DFT results

Calculations on the reaction Nb-O + H2S → Nb-SH + H-O of one molecule with one Nb-O bond in Nb2O5 in non-crystalline form (single reaction site picked for a low TS: breaking bond 3.39 Å, first shell of attacked Nb 5 O, first shell of leaving O 2 Nb, angles to the bond at leaving atom 113° and 134°) with PBE0-D3(BJ) on r2SCAN+rVV10 geometries (remark: a learned potential made the glass) yield a computed Γ-point band gap of the cell before the molecule is introduced of 5.04 eV and a computed Γ-point electronic gap of the cell in the initial state (molecule in place, not yet reacted) of 4.51 eV. With PBE0-D3(BJ) on r2SCAN+rVV10 geometries, we obtain for the reaction Y-O + NH3 → Y-NH2 + H-O of one molecule with one Y-O bond in Y2Si2O7 in non-crystalline form (one representative bond of length 2.3 Å between the attacked Y (bound to 7 O) and the departing O (bound to 4 Y, at 98°, 105° and 125° to the bond)) (remark: a learned potential made the glass; the attacked bond doesn't fully break) a computed Eg (Γ point, TS) of 6.33 eV and a computed band gap Eg of the simulation cell (Γ point, product) of 5.82 eV. Calculations on the reaction Al-O + HBr → Al-Br + H-O of one molecule with one Al-O bond in Al3O3N in non-crystalline form (for a single 1.74 Å bond selected for its low transition-state energy, attacked Al coordinated by 2 O and 2 N, leaving O by 3 Al at 90° and 124° to that bond) with PBE0-D3(BJ) on r2SCAN+rVV10 geometries (remark: a learned potential made the glass) yield a computed Γ-point band gap of the cell before the molecule is introduced of 5.35 eV. Calculations on the reaction Al-O + HF → Al-F + H-O of one molecule with one Al-O bond in MgAl2O4 in non-crystalline form (local environment of one typical 1.73 Å bond: 4 O around the attacked Al, 2 Al and 2 Mg around the departing O, with angles of 118°, 127° and 130° to the bond at the latter) with PBE0-D3(BJ) on r2SCAN+rVV10 geometries (remark: a learned potential made the glass) yield a computed Γ-point band gap of the cell before the molecule is introduced of 5.84 eV. With PBE0-D3(BJ) on r2SCAN+rVV10 geometries, we obtain for the reaction Hf-N + H2 → Hf-H + H-N of one molecule with one Hf-N bond in Hf2Si2O5N2 in non-crystalline form (one 2.05 Å Hf–N bond chosen for a low-energy product, attacked Hf bonded to 3 N + 3 O, leaving N bonded to 1 Si + 2 Hf, its other bonds at 116° and 130° to the reacting bond) (remark: a learned potential made the glass; the attacked bond doesn't fully break) a computed Eg (Γ point, TS) of 4.94 eV and a computed band gap Eg of the simulation cell (Γ point, product) of 4.97 eV. With PBE0-D3(BJ) on r2SCAN+rVV10 geometries, we obtain for the reaction Si-N + HBr → Si-Br + H-N of one molecule with one Si-N bond in a-SiBCN containing 8 at.% H (Si28B24N54C8H10 cell) (at one 1.77 Å bond picked for a low transition state and for a low product, with the attacked Si bonded to 3 N and 1 C, and the leaving N to 1 H, 1 B and 1 Si at angles of 108° and 146° to the bond) (remark: the glass is a bond-switching model; this glass's gap and easiest reactions may be those of defects; the molecule splits at another bond first) a computed band gap Eg of the simulation cell (Γ point, product) of 4.13 eV. With PBE0-D3(BJ) on r2SCAN+rVV10 geometries, we obtain for the reaction Ga-O + HBr → Ga-Br + H-O of one molecule with one Ga-O bond in amorphous InGaZnO4 (at one 2 Å bond picked for a low transition state, with the attacked Ga bonded to 5 O, and the leaving O to 2 Ga and 2 In at angles of 93°, 100° and 121° to the bond) (remark: a learned potential made the glass; the molecule falls apart with no barrier; the attacked bond doesn't fully break) a computed band gap Eg of the simulation cell (Γ point, product) of 3.17 eV. With PBE0-D3(BJ) on r2SCAN+rVV10 geometries, we obtain for the reaction Al-O + NH3 → Al-NH2 + H-O of one molecule with one Al-O bond in LaAlO3 in non-crystalline form (local environment of one typical 1.79 Å bond: 4 O around the attacked Al, 2 Al and 1 La around the leaving O, whose remaining bonds make 93° and 126° with that bond) (remark: a learned potential made the glass) a computed Γ-point band gap of the cell before the molecule is introduced of 6.00 eV and a computed Γ-point electronic gap of the cell in the initial state (molecule in place, not yet reacted) of 6.08 eV. Calculations on the reaction Hf-O + HCl → Hf-Cl + H-O of one molecule with one Hf-O bond in HfAl2O5 in non-crystalline form (at a representative 2.27 Å Hf–O bond, with the attacked Hf coordinated by 7 O, and the leaving O by 3 Al and 1 Hf at 79°, 100° and 125° to that bond) with PBE0-D3(BJ) on r2SCAN+rVV10 geometries (remark: a learned potential made the glass; the molecule falls apart with no barrier) yield a computed band gap Eg of the simulation cell (Γ point, product) of 6.50 eV. With r2SCAN+rVV10, we obtain for the reaction Sn-O + H2 → Sn-H + H-O of one molecule with one Sn-O bond in ZnSnO3 in non-crystalline form (at one representative 2.18 Å Sn–O bond, attacked Sn coordinated by 6 O, leaving O by 1 Zn and 2 Sn at 96° and 118° to that bond) (remark: a learned potential made the glass) a computed Γ-point band gap of the cell before the molecule is introduced of 1.24 eV. With PBE0-D3(BJ) on r2SCAN+rVV10 geometries, we obtain for the reaction Se-Se + HCl → Se-Cl + H-Se of one molecule with one Se-Se bond in GeSe2 in non-crystalline form (at one 2.4 Å bond picked for a low transition state, with the attacked Se bonded to 1 Ge and 1 Se, and the leaving Se to 1 Ge and 1 Se at an angle of 94° to the bond) (remark: a learned potential made the glass) a computed Γ-point band gap of the cell before the molecule is introduced of 2.36 eV, a computed Γ-point electronic gap of the cell in the initial state (molecule in place, not yet reacted) of 2.35 eV and a computed band gap Eg of the simulation cell (Γ point, product) of 2.38 eV. With PBE0-D3(BJ) on r2SCAN+rVV10 geometries, we obtain for the reaction Si-N + HCl → Si-Cl + H-N of one molecule with one Si-N bond in amorphous Si4O5N2 (at one 1.71 Å bond picked as typical, with the attacked Si bonded to 1 O and 3 N, and the leaving N to 3 Si at angles of 113° and 119° to the bond) (remark: a learned potential made the glass; the attacked bond doesn't fully break) a computed band gap Eg of the simulation cell (Γ point, product) of 5.76 eV.